Calculated properties

perovskite-type BaTiO3 in which hafnium replaces 5 of the titanium atoms in 8 formula units, one quasi-random cell, stress-free, space group Amm2; r2SCAN+rVV10 (remark: not checked against measurements); average bond length dav of Ba 2.904 Å; minimum bond length around Ba 2.830 Å; CN_eff(Ba) 11.9; largest barium shift from the ideal position 0.08 Å; average bond length dav of Ti 1.947 Å; minimum bond length around Ti 1.835 Å
perovskite BaSnO3, (001) film at +2% biaxial strain, space group P4/mmm; r2SCAN+rVV10 (remark: not checked against measurements); average bond length dav of Ba 2.941 Å; minimum bond length around Ba 2.927 Å; CN_eff(Ba) 12.0; largest barium shift from the ideal position 0.00 Å; average bond length dav of Sn 2.077 Å; minimum bond length around Sn 2.037 Å
Ba3Zr2O7 member of the Ruddlesden-Popper homologous series, (001) film at +2% biaxial strain, space group Cmcm; r2SCAN+rVV10 (remark: not checked against measurements); average bond length dav of Ba 2.909 Å; minimum bond length around Ba 2.603 Å; CN_eff(Ba) 9.5; largest barium shift from the ideal position 0.04 Å; average bond length dav of Zr 2.119 Å; minimum bond length around Zr 2.070 Å
perovskite-type SrTiO3 in which barium replaces 3 of the strontium atoms in 4 formula units, lowest arrangement found, (001) film clamped to the lattice of LaNiO3, space group P4mm; r2SCAN+rVV10 (remark: not checked against measurements; for one orientation of the dopants); average bond length dav of Ba 2.783 Å; minimum bond length around Ba 2.700 Å; CN_eff(Ba) 11.0; largest barium shift from the ideal position 0.23 Å; average bond length dav of Sr 2.715 Å; minimum bond length around Sr 2.620 Å
BaTiO3 (perovskite) with vacancy concentrations of 1/8 V_Ti and 2/8 V_O per formula unit, most stable configuration found, cell and ions fully relaxed, Cm symmetry; r2SCAN+rVV10 (remark: not checked against measurements); average bond length dav of Ba 2.825 Å; minimum bond length around Ba 2.656 Å; CN_eff(Ba) 10.8; largest barium shift from the ideal position 0.17 Å; average bond length dav of Ti 1.933 Å; minimum bond length around Ti 1.710 Å
Ruddlesden-Popper Ba4Hf3O10, stress-free, space group I4/mmm; r2SCAN+rVV10 (remark: not checked against measurements); average bond length dav of Ba 2.900 Å; minimum bond length around Ba 2.639 Å; CN_eff(Ba) 10.3; largest barium shift from the ideal position 0.06 Å; average bond length dav of Hf 2.083 Å; minimum bond length around Hf 2.075 Å
perovskite BaTiO3, (001) film at +3% biaxial strain, space group Amm2; r2SCAN+rVV10 (remark: not checked against measurements); average bond length dav of Ba 2.854 Å; minimum bond length around Ba 2.762 Å; CN_eff(Ba) 11.7; largest barium shift from the ideal position 0.15 Å; average bond length dav of Ti 1.917 Å; minimum bond length around Ti 1.840 Å
perovskite-type SrTiO3 in which barium replaces 1 of the strontium atoms in 4 formula units, Pm phase, (111) thin film with -2% in-plane biaxial strain; r2SCAN+rVV10 (remark: not checked against measurements; for one orientation of the dopants); average bond length dav of Ba 2.769 Å; minimum bond length around Ba 2.719 Å; CN_eff(Ba) 11.9; largest barium shift from the ideal position 0.03 Å; average bond length dav of Sr 2.737 Å; minimum bond length around Sr 2.680 Å
BaZrO3 in its perovskite form, (110) film at +2% biaxial strain, space group Ibam; r2SCAN+rVV10 (remark: not checked against measurements); average bond length dav of Ba 2.984 Å; minimum bond length around Ba 2.925 Å; CN_eff(Ba) 11.8; largest barium shift from the ideal position 0.00 Å; average bond length dav of Zr 2.117 Å; minimum bond length around Zr 2.105 Å
perovskite-type BaTiO3 in which zirconium replaces 3 of the titanium atoms in 8 formula units, single stress-free SQS cell, Cm; r2SCAN+rVV10 (remark: not checked against measurements); average bond length dav of Ba 2.884 Å; minimum bond length around Ba 2.784 Å; CN_eff(Ba) 11.8; largest barium shift from the ideal position 0.13 Å; average bond length dav of Zr 2.085 Å; minimum bond length around Zr 2.036 Å
Ba3Ti2O7 member of the Ruddlesden-Popper homologous series, coherently strained (001) film, biaxial ε∥ = -2%, I4/mmm symmetry; r2SCAN+rVV10 (remark: not checked against measurements); average bond length dav of Ba 2.783 Å; minimum bond length around Ba 2.756 Å; CN_eff(Ba) 10.0; largest barium shift from the ideal position 0.02 Å; average bond length dav of Ti 1.974 Å; minimum bond length around Ti 1.958 Å
4H hexagonal BaCeO3, stress-free, space group P31c; r2SCAN+rVV10 (remark: not checked against measurements; the 4H hexagonal cell's phonons weren't tested); average bond length dav of Ba 2.732 Å; CN_eff(Ba) 5.3; average bond length dav of Ce 2.253 Å; CN_eff(Ce) 6
Ba3Sn2O7 member of the Ruddlesden-Popper homologous series, unstressed I4/mmm structure; r2SCAN+rVV10 (remark: not checked against measurements); average bond length dav of Ba 2.863 Å; minimum bond length around Ba 2.637 Å; CN_eff(Ba) 9.8; largest barium shift from the ideal position 0.04 Å; average bond length dav of Sn 2.067 Å; minimum bond length around Sn 2.059 Å
perovskite-type SrTiO3 in which barium replaces 3 of the strontium atoms in 4 formula units, lowest arrangement found, (110) film at 0% biaxial strain, space group Pm; r2SCAN+rVV10 (remark: not checked against measurements; for one orientation of the dopants); average bond length dav of Ba 2.819 Å; minimum bond length around Ba 2.751 Å; CN_eff(Ba) 11.9; largest barium shift from the ideal position 0.09 Å; average bond length dav of Sr 2.781 Å; minimum bond length around Sr 2.691 Å
BaTiO3 in its perovskite form, (001) thin film commensurately strained to SrVO3, film space group P4mm; r2SCAN+rVV10 (remark: not checked against measurements); average bond length dav of Ba 2.794 Å; minimum bond length around Ba 2.718 Å; CN_eff(Ba) 10.9; largest barium shift from the ideal position 0.24 Å; average bond length dav of Ti 1.895 Å; minimum bond length around Ti 1.799 Å
BaTiO3 in its perovskite form, Cm phase under (001) epitaxial strain to match SrMoO3; r2SCAN+rVV10 (remark: not checked against measurements); average bond length dav of Ba 2.824 Å; minimum bond length around Ba 2.771 Å; CN_eff(Ba) 11.9; largest barium shift from the ideal position 0.10 Å; average bond length dav of Ti 1.952 Å; minimum bond length around Ti 1.841 Å